Calculated properties

Q: What does r2SCAN + spin-orbit coupling give for cotunnite-type CaF2?
A: The r2SCAN Eg w/ SOC is 8.72 eV.
As measured, CaF2 (Fm-3m) has a band gap of 12.0 eV (approximate value).

Q: What does DFT-r2SCAN give for ScRh5In4 (P4/mmm, tetragonal)?
A: The average Bader charge of Sc is 1.59 e, the average Bader charge of Rh is -0.84 e and the average Bader charge of In is 0.66 e.

Q: What does r2SCAN+rVV10 give for C3H7MgNO7 (P2_12_12_1, orthorhombic)?
A: The N-site Vzz is 8.91 ×10²¹ V/m², the N quadrupolar asymmetry parameter ηQ is 0.14, the magnitude of the N quadrupole coupling constant is 4.40 MHz, the frequency of the uppermost N NQR line is 3.46 MHz, the Mg-site Vzz is -0.41 ×10²¹ V/m² and the Mg quadrupolar asymmetry parameter ηQ is 0.55.

Task: estimate the DFT-r2SCAN result for LiPuO3 (Pnma, orthorhombic).
Answer: energy above the ground-state hull 92 meV atom⁻¹, cohesive energy 5.43 eV atom⁻¹, ρ_calc 7.89 g/cm3 and formation energy with SOC -2.839 eV atom⁻¹